DFT results

Formula; Symmetry; Case; Method; Remark; Result
h-boron nitride; -; beryllium–carbon complex (Be_B–C_B), defect charge 0, lattice constants taken from experiment; r²SCAN; such values missed their lab check; "initial-state N 1s core-level binding energy shift relative to the pristine crystal for an atom 0.7 Å from the defect center 0.48 eV; initial-state N 1s core-level binding energy shift relative to the pristine crystal for an atom 1.9 Å from the defect center 1.56 eV; initial-state N 1s core-level binding energy shift relative to the pristine crystal for an atom 2.0 Å from the defect center -1.47 eV; initial-state N 1s core-level binding energy shift relative to the pristine crystal for an atom 2.6 Å from the defect center 1.66 eV; initial-state N 1s core-level binding energy shift relative to the pristine crystal for an atom 2.7 Å from the defect center -1.64 eV; initial-state N 1s core-level binding energy shift relative to the pristine crystal for an atom 3.1 Å from the defect center 0.01 eV"
gallium nitride (GaN); -; boron–indium complex (B_Ga–In_Ga), charge state 0; r²SCAN; such values missed their lab check; "initial-state N 1s core-level binding-energy shift relative to the perfect crystal (single atom 3.6 Å from the defect center, lower value of the 2 inequivalent sites at that distance) -0.14 eV; N 1s BE shift vs. defect-free bulk in the initial-state approximation (single atom 3.6 Å from the defect centre, higher-valued of 2 environments at this distance) 0.14 eV; initial-state N 1s core-level binding energy shift relative to the pristine crystal for an atom 4.0 Å from the defect center 0.12 eV"
beta-Si3N4; P63/m; Ta on Si's site, charge -1; r²SCAN; "such values missed their lab check; the ground state's spin is unsure"; "initial-state contribution to the N 1s XPS binding-energy shift from the pristine crystal, averaged over 2 atoms 1.9 Å from the defect centre -1.28 eV; initial-state N 1s core-level binding energy shift relative to the pristine crystal for an atom 2.0 Å from the defect center -0.79 eV; initial-state N 1s core-level binding energy shift relative to the pristine crystal for an atom 2.1 Å from the defect center -0.70 eV; initial-state N 1s core-level binding energy shift relative to the pristine crystal for an atom 2.7 Å from the defect center 0.23 eV; initial-state contribution to the Si 2p XPS binding-energy shift from the pristine crystal, averaged over 2 atoms 2.7 Å from the defect centre -0.96 eV; initial-state Si 2p core-level binding energy shift relative to the pristine crystal for an atom 2.9 Å from the defect center -0.52 eV"
aluminum nitride (AlN); -; calcium–germanium complex (Ca_Al–Ge_Al), charge state 0; r²SCAN; such values missed their lab check; "initial-state N 1s core-level binding energy shift relative to the pristine crystal for an atom 3.4 Å from the defect center 0.27 eV; initial-state N 1s core-level binding energy shift relative to the pristine crystal for an atom 3.6 Å from the defect center -1.09 eV"